PBEsol on r2SCAN+rVV10 geometries run on Al_Ti at the 180° (100) domain wall in tetragonal BaTiO3, biaxially clamped to SrTiO3 along a and b, defect charge state -1, located at (0.5, 0.5, 0.5) of the paraelectric parent cell, periodic wall area 65 Å² per defect, wall moved without bending (remark: not checked against measurements) finished: ΔE‡ for motion of the undefected domain wall, same area of wall = 0.307 eV